{"formula": "Bi2Se2Te", "case": "two-dimensional crystal, -1.5% biaxial strain in its plane", "xc": "PBE", "electron affinity [eV]": 4.71}
{"formula": "BN (boron nitride)", "case": "two-dimensional crystal", "xc": "PBEsol+D3(BJ)", "electron affinity [eV]": 1.23}
{"formula": "PbO (lead(II) oxide)", "case": "two-dimensional crystal", "xc": "WC", "electron affinity [eV]": 1.71}
{"formula": "BiSbI6", "case": "two-dimensional crystal, +2% uniaxial strain along a shortest lattice vector", "xc": "r2SCAN", "electron affinity [eV]": 4.04}
{"formula": "MoSe2 (molybdenum diselenide)", "case": "two-dimensional crystal, +1% biaxial strain in its plane", "xc": "HSE06@PBE", "electron affinity [eV]": 3.64}
{"formula": "Ge2CO2", "case": "two-dimensional crystal, +3% biaxial strain in its plane", "xc": "PBEsol", "electron affinity [eV]": 5.93}
{"formula": "PtPdSe2S2", "case": "sheet, +1.6% biaxial strain in its plane", "xc": "HSE06", "electron affinity [eV]": 4.32}
{"formula": "ordered Hf0.5Zr0.5S2", "case": "two-dimensional crystal", "xc": "SCAN", "electron affinity [eV]": 5.23}
{"formula": "LiGaI4", "case": "sheet", "xc": "LDA", "electron affinity [eV]": 5.44}
{"formula": "MoSeTe", "case": "two-dimensional crystal, +1.5% uniaxial strain in its plane, at right angles to a shortest lattice vector, other dimensions held", "xc": "revPBE", "remark": "doubtful", "electron affinity [eV]": 4.28}
{"formula": "PbCl2 (lead chloride)", "case": "two-dimensional crystal, +1% uniaxial strain along a shortest lattice vector, other dimensions held", "xc": "PBEsol", "electron affinity [eV]": 4.30}
{"formula": "ordered PbS0.5Se0.5", "case": "two-dimensional crystal", "xc": "PBE", "remark": "doubtful", "electron affinity [eV]": 2.98}
{"formula": "SnGeBi4Se4Te4", "case": "sheet", "xc": "PBE", "remark": "doubtful", "electron affinity [eV]": 4.71}
{"formula": "BiSb3S6", "case": "two-dimensional crystal", "xc": "PBEsol", "electron affinity [eV]": 5.21}
{"formula": "Zr2Se3S", "case": "sheet", "xc": "PBEsol", "electron affinity [eV]": 5.29}
{"formula": "GeSb2Se4", "case": "two-dimensional crystal, +2% uniaxial strain in its plane, at right angles to a shortest lattice vector", "xc": "r2SCAN", "remark": "doubtful", "electron affinity [eV]": 4.83}